With HSE06, we obtain for CdZr$_{3}$N (Cmcm) a mean atomic volume of 18.3 A^3/atom.

Calculations on RbK4AgAs2 (R-3m) with MACE-MPA-0 (machine-learned potential) yield a G$_{H}$ of 6.83 GPa, a VRH-averaged elastic modulus E of 17.94 GPa, an elastic stiffness constant C$_{11}$ of 30.12 GPa, an elastic stiffness constant C$_{12}$ of 13.00 GPa, an elastic stiffness constant C$_{13}$ of 6.26 GPa and an elastic stiffness constant C$_{33}$ of 32.58 GPa.

With PBEsol, we obtain for GaAl3P4 (Pmm2) (+1.5% biaxial strain in the (100) plane) a distance from gallium to the furthest atom in its first coordination sphere of 2.387 Å and an ε$_{⊥}$ (normal to the (100) plane) of -0.876 %.

With vdW-DF-cx, we obtain for KHg$_{2}$Cl$_{5}$ (Immm) (remark: doubtful: it relaxed to a cell whose proportions differ from the given one's by over 8%) an effective mass of electrons of 0.30 m₀.